{"formula": "clean (001) face of HfO2 in the monoclinic phase", "case": "surface Hf atom (bonded to 4 O, and to 2 F of the adsorbate; 0.8 Å below the adsorbate-free surface's top heavy atom) beside reacted BF3 (split into BF2 (on Hf and O) and F (on Hf)), coverage 0.95 per nm²", "xc": "r2SCAN ΔSCF on r2SCAN+rVV10 geometries", "remark": "its lab check passed, but had no case like this; the surface is metastable, as it has a lower form; other products may be lower; less sure for a transition metal in a compound", "core-level Hf 4f7/2 binding-energy shift (relative to the substrate's own line) [eV]": 0.28, "initial-state part of the Hf 4f7/2 shift (relative to the substrate's own line) [eV]": -0.09, "final-state (screening) part of the Hf 4f7/2 shift (relative to the substrate's own line) [eV]": 0.37}